Computed values

r²SCAN+rVV10 predicts that orthorhombic Li4RbCsAs2 (Pmm2) has an electron effective mass m* of 0.28 m₀.

r²SCAN+rVV10 predicts that monoclinic UAc2Rb2Se6 (C2/m) has an electron effective mass m* of 40.00 m₀.

r²SCAN+rVV10 gives monoclinic C7H3NO4Pb (P21/c) an electron effective mass m* of 7.50 m₀.

DFT-r2SCAN predicts that orthorhombic LiAlSe2 (lithium aluminum diselenide) (Pna21) has an electron effective mass m* of 0.31 m₀.

DFT-r2SCAN gives TlCr3Se5 (C2/m) an electron effective mass m* of 1.10 m₀.

r²SCAN+U gives Rb4UBr7 (C2/m) an electron effective mass m* of 2.00 m₀.

r²SCAN+rVV10 predicts that cubic K2TaCl6 (potassium hexachlorotantalate(IV)) (Fm-3m) has an electron effective mass m* of 1.80 m₀.

r²SCAN+rVV10 gives monoclinic IrF3 (iridium(III) fluoride) (C2/m) an electron effective mass m* of 2.40 m₀.